DFT (PBEsol) gives a substitutional lutetium impurity at the platinum site in MgAgAs-type TiPtGe (25% Lu) (remark: doubtful: the moment doesn't fit the electron count, so bands are partly filled on this k-mesh) a total spin moment ms of the cell of 0.812 μ_B and a largest single-site spin moment (m_max) of 0.140 μ_B.